Simulation summary

DFT-r2SCAN predicts that a slab model of the (001) surface of WCr (≈12 Å thick, W → V substitution at the outermost W sites) (remark: doubtful) has a net magnetic moment μ of 0.4 μB/atom.
WC gives Pt$_3$Al [Pm$\bar{3}$m, No. 221] a density of states N(E) averaged over approximately E$_F$ ± 0.4 eV of 0.586 states/eV per atom.
DFT (LDA) gives Y$_3$RuIn$_3$Ge$_2$ (10$\bar{1}$0) [P$\bar{6}$2m, No. 189] (12.5 Å slab) a work function φ of 3.5 eV.
DFT-HSE06 gives antimony incorporated on the arsenic sublattice (SbAs) in BaPtAs$_2$O$_8$ [P$\bar{3}$, No. 147] (on 1 of 6 sublattice sites) a calculated maximum bandgap in the neighbourhood of the Fermi energy of 4.016 eV and a calculated E$_{gap}$ (HOMO-LUMO) of 4.016 eV.